Computed values

1. amorphous multicomponent oxide with In, Ga and Zn cations in a mole ratio of 4:2:3, Zn atom (bonded to 3 O; to 5 O without the defect; 1.95 Å from the defect) at an O vacancy holding one H (charge -1; as H on metal; the missing O was bonded to 1 In, 1 Ga and 2 Zn; nearest metals Ga at 1.7 Å, Zn at 1.9 Å, Zn at 1.9 Å, In at 2.6 Å and Ga at 3.2 Å): r²SCAN (remark: not checked against measurements; a learned potential made the glass; metals trap two of the electrons, and in HSE06 such forms are almost never as stable as charge +1; without the cell's charged background, about 0.2 eV higher per unit of positive charge; with the core hole its sign may differ) initial-state Zn 1s core-level shift (CLS) from the mean Zn binding energy in the defect-free film 0.79 eV, initial-state zinc 1s core-electron binding energy minus that of the same atom without the defect 0.51 eV
2. amorphous In-Zn oxide (In:Zn = 5:1), Zn atom (neighbours O at 2.01, 2.02, 2.03, 2.11 and 2.35 Å; nearest metal In at 2.84 Å), defect-free, quenched sample 4: r2SCAN ΔSCF (remark: not checked against measurements; a learned potential made the glass) Zn 2p BE shift vs. mean Zn BE of the defect-free film 0.29 eV
3. Si (Fd-3m), Hf on Si's site at the perfect screw dislocation, Burgers vector 1/2⟨110⟩, line along ⟨110⟩, core structure: glide set, reconstructed with a double period, one defect per 15.4 Å of line: r²SCAN Hf nearest-neighbour distance at the dislocation core (q = 0) 2.54 Å, Löwdin atomic charge of Hf at the dislocation core (defect charge state 0) 0.52 e, core-centre distance of the minimum-energy site, charge 0 1.0 Å, Voronoi excess volume, before segregation, of its most favourable core site at charge 0 4.5 %
4. Si₂Cl₆(ads) → SiCl₂SiCl₃(ads) + Cl(ads) on Me-amd-precovered (2.6 nm⁻²) Co/Si-terminated CoSi(100), 1.56 nm² cell, Me-amd: N,N'-dimethylacetamidinate: rev-vdW-DF2 (remark: this method missed its lab check on clean surfaces' barriers; the saddle has no imaginary mode on a rigid slab; the clean surface's cell may differ in width) coverage-induced shift of the transition-state energy from its clean-surface value, both relative to the gas phase 0.37 eV
5. Pca2₁ Hf₀.₅Zr₀.₅O₂ with 6.25% Y on cation sites and 3.12% H on anion sites, 0 GPa, Hf₁₅Zr₁₅Y₂O₆₂H₂ quasirandom supercell, single configuration: DFT-LDA (remark: not checked against measurements) isotropic aggregate bulk modulus, (K_V + K_R)/2 225 GPa, Hill average of the shear modulus, μ_H 109 GPa
6. In₂O₃ in the amorphous phase, O atom (bonded to 4 In at 2.15 to 2.24 Å), quenched structure 6, no defects: HSE06 on r2SCAN geometries (remark: such values missed their lab check; a learned potential made the glass; the sign means little, as η is near 1) electric quadrupole coupling constant C_Q of the O-17 nucleus 1.90 MHz
7. clean AlN(10-10), Si atom (in H7NSi3; bonded to 3 H and N) of reacted trisilylamine (split into H7NSi3 (on N) and 2 × H (on Al)), surface coverage 1.08 nm⁻²: r2SCAN ΔSCF on r2SCAN+rVV10 geometries (remark: its lab check passed, but had no case like this; other products may be lower) Si 2p3/2 BE (vs. E_vac of the adsorbate-free surface, one-point calibration to experiment) 106.29 eV
8. ZnInGaO₄ (IGZO) (No. 160), Ga-site Sb, ordered host, 1×10²⁰ defects per cm³ in charge state +2, at 300 K, within the RTA, excluding free-carrier scattering: HSE06 (partly with r2SCAN force constants) + T-matrix and Boltzmann transport (remark: the same calculation in r2SCAN missed its lab check on dopants that give free carriers; the defect's scattering is probably a little low; the real, disordered material conducts heat much less well) phonon mean-free-path threshold below which 50% of heat conduction occurs 180 nm
9. the reaction SiH2Cl2* → SiH2Cl* + Cl* on Ru/Si-terminated CsCl-type RuSi(110) precovered with 2.1 tmm per nm², 0.97 nm² cell, tmm: trimethylenemethane: harmonic transition-state theory on rev-vdW-DF2 (remark: this method missed its lab check on clean surfaces' barriers; the surface itself rearranges; the layer rearranges into a higher form than its reference, and a lower one may exist; an adsorbed state may be short-lived; it may split as it lands; the barrier may be far too high, as the path may not begin at the reactant's lowest pose) log10 of the rate constant of the forward reaction in s⁻¹ at 200 °C 6.9, log10 of the rate constant of the forward reaction in s⁻¹ at 300 °C 7.9, log10 of the rate constant of the forward reaction in s⁻¹ at 400 °C 8.6
10. interfacial N dangling bond backed by two Si and one Al, with F added, in Si₃N₄ on the polar faces of Al₀.₂₅Ga₀.₇₅N, Al₀.₂₅Ga₀.₇₅N(0001) metal face/a-Si₃N₄ interface 1, 1.1 Å into the Si₃N₄: r²SCAN (remark: one site in one model; the site was built around H, so may be tight; a lower structure may be missing; the passivant doesn't stay bonded at the defect; the defect moves or rebonds away from this site; not checked against measurements) F dissociation energy to an interstitial site 4.7 Å into a-Si₃N₄, midgap E_F of Al₀.₂₅Ga₀.₇₅N (positive if bound) -1.06 eV, binding energy of F relative to an interstitial F 4.7 Å into the amorphous Si₃N₄, E_F at the conduction-band minimum of Al₀.₂₅Ga₀.₇₅N (positive = bound) -1.06 eV
11. the gas-phase protolysis Mo((CH3)3CN)2(N(CH3)2)2 + H2O2 → Mo((CH3)3CN)2(N(CH3)2)(OOH) + HN(CH3)2: transition-state theory with Eckart tunneling on ωB97M-V//ωB97X-D3(BJ) (remark: this method missed its lab check on rates; overstated, as the saddle lies below the reactants) base-10 logarithm of the limiting high-pressure rate constant k_∞ in cm³ molecule⁻¹ s⁻¹ at 100 °C -15.6, base-10 logarithm of the limiting high-pressure rate constant k_∞ in cm³ molecule⁻¹ s⁻¹ at 200 °C -15.7, base-10 logarithm of the limiting high-pressure rate constant k_∞ in cm³ molecule⁻¹ s⁻¹ at 300 °C -15.8, base-10 logarithm of the limiting high-pressure rate constant k_∞ in cm³ molecule⁻¹ s⁻¹ at 400 °C -15.7
12. Au on Si's site with added H near the interface of SiO2 on Si0.75Ge0.25(001) strained to Si, 3.6 Å into the Si0.75Ge0.25 from interface 1: HSE (remark: one site in one model; this method missed its lab check) isotropic hyperfine coupling constant A_iso of the 73Ge nucleus with the most spin density, charge state -1 -58.2 MHz
13. hydrogen-terminated germanium (111) with one Ge-H bond per top-layer atom, etch step (*Ge)SiH(OH)2 + HCl(g) → *GeH + SiHCl(OH)2(g) (HCl breaking the last Si-Ge back bond), simulation cell of 1.25 nm²: r2SCAN+rVV10 bond length d_Ge–H in the product for the bond formed in the reaction 1.54 Å
14. (0001) surface of β-Si₃N₄ bearing 6.0 NH₂ and 6.0 NH per square nanometer, band of the C-C stretch of CH3 bonded to C (mixed with the N-C stretch of CH2 bonded to C and N; Si-N stretch of NH bonded to Hf and Si; the lower in wavenumber of 2 such; 2 modes per cell) at the reacting site after the step N-H* + Hf(NEtMe)4 → N-Hf(NEtMe)3* + HNEtMe, in-plane cell area of 1.5 nm²: r2SCAN+rVV10 (remark: such values missed their lab check in r2SCAN+rVV10; the product may have lower forms) lower end of the band's harmonic frequency range 879 cm^-1, ν̃_harm of the band's highest-wavenumber component 901 cm^-1
15. clean Ir(111) single-crystal surface, ordered monolayer of the sulfonic acid C12H26O3S (R-SO3H → RSO3* + ½ H2, R = dodecyl), 5.24 × 10¹⁴ molecules/cm², 1 per cell: rev-vdW-DF2 (remark: not checked against measurements) Φ_bare 5.79 eV
16. homogeneous gas reaction in which Ni(CO)₃ oxidatively adds SiHCl₃ to afford NiH(SiCl₃)(CO)₃: collision-limit rate theory on PBE0-D3(BJ)//ωB97X-D3(BJ) (remark: the same calculation in ωB97M-V missed its lab check on rates; no saddle was found, and the real rate may be far lower; may be far slower at low pressure; the bond is only partly broken in the product) log10 of the upper-bound bimolecular rate constant in cm³/(molecule·s) at 100 °C (high-pressure limit) -10.9, log10 of the upper-bound bimolecular rate constant in cm³/(molecule·s) at 200 °C (high-pressure limit) -11.6, log10 of the upper-bound bimolecular rate constant in cm³/(molecule·s) at 300 °C (high-pressure limit) -12.1, log10 of the upper-bound bimolecular rate constant in cm³/(molecule·s) at 400 °C (high-pressure limit) -12.4
17. elementary step MoOCl₄* → MoCl₄* + O* on the Si termination of Mo₃Si(110) at 14.8 nm⁻² H precoverage, in-plane cell area 1.35 nm²: harmonic transition-state theory on optB88-vdW//rev-vdW-DF2 (remark: the same calculation in rev-vdW-DF2 missed its lab check on clean surfaces' barriers; the layer rearranges into a higher form than its reference, and a lower one may exist; it may split as it lands; the saddle has no imaginary mode on a rigid slab; the saddle is mainly another motion than the bond's breaking; may be too fast, as any rise to the separated fragments isn't counted) log10 of the rate constant of the forward reaction in s⁻¹ at 200 °C 5.2, log10 of the rate constant of the forward reaction in s⁻¹ at 300 °C 6.4, log10 of the rate constant of the forward reaction in s⁻¹ at 400 °C 7.3
18. Pca2₁ Hf₀.₅Zr₀.₅O₂ with Y on 6.25% and Ta on 6.25% of the cation sites, film orientation (001), biaxial strain +2%, one Hf₁₄Zr₁₄Y₂Ta₂O₆₄ SQS, switching path: uniform, via Pbcm, oxygen through the cation planes: HSE06 on r2SCAN+rVV10 geometries calculated energy gap (at the transition state) 5.0 eV
19. HCOOH* → HCO* + OH* on Rh(111) precovered with 9.9 F atoms/nm², in-plane cell area 1.01 nm²: rev-vdW-DF2 (remark: not checked against measurements) ΔE_r (each adsorbed species calculated separately) 1.11 eV
20. o-hafnium(IV) oxide (No. 29), O-site N neighboring O-site N, charge +3, spin 1/2, on the O site with 3 Hf at a mean 2.10 Å and the O site with 4 Hf at a mean 2.18 Å, about C1 symmetry, nucleus: O with 3 Hf at 2.04 to 2.16 Å, 2.62 Å from the atom with the most spin: HSE (remark: the electron may be partly the host's own) N_p↑ − N_p↓ in the atom's PAW sphere 0.019 electrons
21. GaN in the flat-layer P6_3/mmc-type hexagonal structure (planarity imposed), 8.33% of cation sites occupied by In, ε_xx = ε_yy = -3% referred to the wurtzite phase's (0001) plane, one SQS realization, Ga₄₄In₄N₄₈: HSE06 on r2SCAN+rVV10 geometries (remark: this method missed its lab check) calculated energy gap (counting any defect levels) 2.4 eV
22. GaEt3 adsorbed on bare MgO(100), 0.71 intact molecules per nm²: r2SCAN+rVV10 (remark: not checked against measurements) adsorption energy (negative if bound) -1.47 eV
23. Al-substituted polar orthorhombic ZrO₂ with Al on 12.5% of cation sites and 3.12% of the O sites vacant to compensate it, in-plane cell vectors of the polar phase's (001) plane scaled by +2% biaxial strain, own orientation of lowest energy, one special quasi-random Zr₂₈Al₄O₆₂ cell: DFT-LDA (remark: not checked against measurements; the best-oriented polar phase is strongly distorted) shortest axis of the pseudocubic unit cell 4.925 Å, intermediate pseudocubic lattice parameter 5.084 Å, longest pseudocubic lattice parameter 5.273 Å
24. H interstitial near the GeO₂–Ge(111) interface, 6.2 Å into Ge, measured from interface 1, 2 Ge bonds (q = +1), 1 Ge bonds (q = -1): r²SCAN (remark: one site in one model; a metastable level in HSE06; the same calculation in HSE06 missed its lab check) E_t − E_v (0/-1), Ge 0.04 eV